Calculated properties

Formula & Space group & System & Method & Remark & Result \\
\hline
rutile SnO2 & P4_2/mnm, tetragonal & silver on the tin site (Ag_Sn), net spin moment: 1 μB for charge 0, 2 μB for charge -1 & HSE06 + one-dimensional multiphonon theory & such values missed their lab check badly, and real capture can be far faster & electron-capture cross section of the 0 charge state at 300 K, direct multiphonon process 1.1e-17 cm²; electron-capture cross section of the 0 charge state at 150 K, direct multiphonon process 1.1e-17 cm²; electron-capture cross section of the 0 charge state at 450 K, direct multiphonon process 1.2e-17 cm²; electron capture coefficient Cn at 300 K by direct multiphonon capture, initial charge state 0 2.6e-10 cm³/s; Eσ for electron capture near 300 K, initial charge state q = 0 0.00 eV \\
anatase TiO2 & I41/amd & N on O's site, net spin 0 μB at charge +1 and 1 μB at charge 0, in a metastable form at charge +1 & HISS + one-dimensional multiphonon theory with HSE06 coupling & one charge is never the lowest (negative U); a lower electronic state was found; the host also self-traps holes; such values missed their lab check badly, and real capture can be far faster & direct nonradiative multiphonon hole capture cross section at T = 300 K, initial charge state 0 4.6e-15 cm² \\
periclase (MgO) & - & carbon on the oxygen site (C_O), spin magnetic moments of 1 and 2 μB in charge states +3 and +2, respectively, metastable in charge state +3 & HISS + one-dimensional multiphonon theory with HSE06 coupling & it has rearranged away from the named sites; one charge is never the lowest (negative U); one vibration describes it poorly; the repulsion is overstated; such values missed their lab check badly, and real capture can be far faster & direct nonradiative multiphonon hole capture cross section at T = 300 K, initial charge state +2 3.2e-22 cm² \\
wurtzite ZnO & - & vanadium on the zinc site, net spin moment: 0 μB for charge +3, 1 μB for charge +2 & DD-r2SCAN + one-dimensional multiphonon theory with HSE06 coupling & from an extrapolated curve; other routes probably dominate; depends on where the coupling is taken; such values missed their lab check badly, and real capture can be far faster & electron-capture cross section of the +3 charge state at 300 K, direct multiphonon process 2e-20 cm² \\
rhombohedral LaAlO3 & R-3c & Cu on Al's site, net spin 0 μB at charge +2 and 1 μB at charge +1 & r2SCAN + one-dimensional multiphonon theory with HSE06 coupling & the spin is unsure; one charge would lose its carrier to a band; the carrier changes its orbital on the way; such values missed their lab check badly, and real capture can be far faster & direct nonradiative multiphonon hole capture cross section at T = 300 K, initial charge state +1 6.4e-20 cm² \\
ZB InP & - & phosphorus on the indium site (P_In), net spin moment: 0 μB for charge +2, 1 μB for charge +1 & HSE06 + one-dimensional multiphonon theory & from an extrapolated curve; near or past the s-wave limit, so it only shows fast capture; depends on where the coupling is taken; such values missed their lab check badly, and real capture can be far faster & electron-capture cross section of the +2 charge state at 300 K, direct multiphonon process 2.4e-12 cm²; electron-capture cross section of the +2 charge state at 150 K, direct multiphonon process 4e-12 cm²; electron-capture cross section of the +2 charge state at 450 K, direct multiphonon process 1.7e-12 cm²; electron capture coefficient Cn at 300 K by direct multiphonon capture, initial charge state +2 0.00010 cm³/s; Eσ for electron capture near 300 K, initial charge state q = +2 -0.02 eV \\
rutile GeO2 & P4_2/mnm, tetragonal & copper on the germanium site (Cu_Ge), net spin moment: 2 μB for charge -1, 1 μB for charge -2 & HISS + one-dimensional multiphonon theory with HSE06 coupling & from an extrapolated curve; such values missed their lab check badly, and real capture can be far faster & electron-capture cross section of the -1 charge state at 300 K, direct multiphonon process 1.1e-20 cm² \\
c-Si & - & platinum–nitrogen defect pair (Pt_Si–N_Si), net spin moment: 0 μB for charge +1, 1 μB for charge 0 & HSE06 + one-dimensional multiphonon theory & one charge is never the lowest (negative U); from an extrapolated curve; other routes probably dominate; such values missed their lab check badly, and real capture can be far faster & electron-capture cross section of the +1 charge state at 300 K, direct multiphonon process 1.1e-20 cm²; electron-capture cross section of the +1 charge state at 150 K, direct multiphonon process 1.6e-22 cm²; electron-capture cross section of the +1 charge state at 450 K, direct multiphonon process 1.8e-19 cm²; electron capture coefficient Cn at 300 K by direct multiphonon capture, initial charge state +1 2.3e-13 cm³/s; Eσ for electron capture near 300 K, initial charge state q = +1 0.18 eV \\
wurtzite GaN & P6_3mc, hexagonal & manganese–germanium defect pair (Mn_Ga–Ge_Ga), net spin moment: 4 μB for charge +1, 5 μB for charge 0 & HSE06 + one-dimensional multiphonon theory & other routes probably dominate; such values missed their lab check badly, and real capture can be far faster & electron-capture cross section of the +1 charge state at 300 K, direct multiphonon process 2.7e-20 cm²; electron-capture cross section of the +1 charge state at 150 K, direct multiphonon process 1.8e-20 cm²; electron-capture cross section of the +1 charge state at 450 K, direct multiphonon process 7.3e-20 cm²; electron capture coefficient Cn at 300 K by direct multiphonon capture, initial charge state +1 7.1e-13 cm³/s; Eσ for electron capture near 300 K, initial charge state q = +1 0.05 eV \\
CuAu-type InGaAs2 & - & copper on the gallium site (Cu_Ga), net spin moment: 1 μB for charge -1, 0 μB for charge -2 & HSE06 + one-dimensional multiphonon theory & from an extrapolated curve; other routes probably dominate; such values missed their lab check badly, and real capture can be far faster & direct nonradiative multiphonon hole capture cross section at T = 300 K, initial charge state -2 4.7e-20 cm²; direct nonradiative multiphonon hole capture cross section at T = 150 K, initial charge state -2 5.6e-22 cm²; direct nonradiative multiphonon hole capture cross section at T = 450 K, initial charge state -2 6.6e-19 cm²; Cp (300 K, direct multiphonon capture, defect charge q = -2 before capture) 8.3e-13 cm³/s; Ea(σp) near 300 K, q = -2 before capture 0.18 eV \\
C-type Y2O3 & - & chlorine on the oxygen site (Cl_O), net spin moment: 1 μB for charge 0, 2 μB for charge -1 & HSE06 + one-dimensional multiphonon theory & the carrier changes its orbital on the way; such values missed their lab check badly, and real capture can be far faster & electron-capture cross section of the 0 charge state at 300 K, direct multiphonon process 9.9e-16 cm²; electron-capture cross section of the 0 charge state at 150 K, direct multiphonon process 2.4e-16 cm²; electron-capture cross section of the 0 charge state at 450 K, direct multiphonon process 2e-15 cm²; electron capture coefficient Cn at 300 K by direct multiphonon capture, initial charge state 0 1.6e-08 cm³/s; Eσ for electron capture near 300 K, initial charge state q = 0 0.05 eV \\
hexagonal La2O3 & P-3m1 & Sb on La's site, net spin 0 μB at charge +2 and 1 μB at charge +1, in a metastable form at charge +1 & HSE06 + one-dimensional multiphonon theory & one charge is never the lowest (negative U); one vibration describes it poorly; the host also self-traps holes; depends on where the coupling is taken; such values missed their lab check badly, and real capture can be far faster & direct nonradiative multiphonon hole capture cross section at T = 300 K, initial charge state +1 1.2e-19 cm²; direct nonradiative multiphonon hole capture cross section at T = 150 K, initial charge state +1 9.9e-21 cm²; direct nonradiative multiphonon hole capture cross section at T = 450 K, initial charge state +1 6.2e-19 cm²; Cp (300 K, direct multiphonon capture, defect charge q = +1 before capture) 9.2e-13 cm³/s; Ea(σp) near 300 K, q = +1 before capture 0.10 eV \\
alpha-Al2O3 & R-3c & Sn on Al's site, net spin 0 μB at charge +1 and 1 μB at charge 0 & HISS + one-dimensional multiphonon theory with HSE06 coupling & one charge is never the lowest (negative U); from an extrapolated curve; near or past the s-wave limit, so it only shows fast capture; such values missed their lab check badly, and real capture can be far faster & electron-capture cross section of the +1 charge state at 300 K, direct multiphonon process 5e-13 cm² \\
monoclinic ZrO2 & P2_1/c, monoclinic & magnesium on the zirconium site (Mg_Zr), net spin moment: 2 μB for charge +2, 1 μB for charge +1 & HSE06 + one-dimensional multiphonon theory & the same atoms are lower as another defect; the host also self-traps holes; from an extrapolated curve; such values missed their lab check badly, and real capture can be far faster & direct nonradiative multiphonon hole capture cross section at T = 300 K, initial charge state +1 1.9e-18 cm²; direct nonradiative multiphonon hole capture cross section at T = 150 K, initial charge state +1 3.2e-20 cm²; direct nonradiative multiphonon hole capture cross section at T = 450 K, initial charge state +1 1.4e-17 cm²; Cp (300 K, direct multiphonon capture, defect charge q = +1 before capture) 1.2e-11 cm³/s; Ea(σp) near 300 K, q = +1 before capture 0.14 eV \\
zinc blende GaP & - & nickel on the gallium site (Ni_Ga), net spin moment: 2 μB for charge -1, 1 μB for charge -2 & DD-r2SCAN + one-dimensional multiphonon theory with HSE06 coupling & other routes probably dominate; such values missed their lab check badly, and real capture can be far faster & electron-capture cross section of the -1 charge state at 300 K, direct multiphonon process 1.4e-21 cm² \\
wurtzite AlN & P63mc & Ti on Al's site next to interstitial H, net spin 1 μB at charge +1 and 0 μB at charge 0, in a metastable form at charge +1 & DD-r2SCAN + one-dimensional multiphonon theory with HSE06 coupling & one charge is never the lowest (negative U); such values missed their lab check badly, and real capture can be far faster & direct nonradiative multiphonon hole capture cross section at T = 300 K, initial charge state 0 4.9e-17 cm² \\